Simulation summary

crystal & space group & case & functional & result \\
\hline
AlNH2 & P3m1 & - & r2SCAN+D3(BJ) & atomic volume 9.5 Å³ per atom \\
NaLiAl2O4 & R-3m & superlattice with 1/1 periodicity & DFT-PBEsol & stiffness matrix element C33 263.8 GPa; stiffness matrix element C44 69.24 GPa; Poisson's ratio from the Hill-averaged bulk and shear moduli 0.212; longitudinal wave velocity of the polycrystalline aggregate 8.986 km s⁻¹; aggregate shear-wave velocity V_S 5.431 km s⁻¹; Debye temperature from elastic constants 867.1 K \\